According to r2SCAN+rVV10, interstitial Ti in stibnite Sb2S3 [Pnma] (remark: the guest may have taken a host atom's site; this charge state isn't settled) has a closest titanium–sulfur distance, charge state 0 of 2.29 Å and a closest titanium–sulfur distance, charge state -2 of 2.28 Å. According to r²SCAN, a Ti-for-Zn substitution (Ti_Zn) in ordered ZnSe0.25S0.75 [P-43m, No. 215] (ordered alloy) has a closest titanium–sulfur distance, charge state +1 of 2.38 Å, an off-center displacement of Ti (charge state +1) of 0.05 Å, a closest titanium–sulfur distance, charge state 0 of 2.46 Å and an off-center displacement of Ti (charge state 0) of 0.04 Å.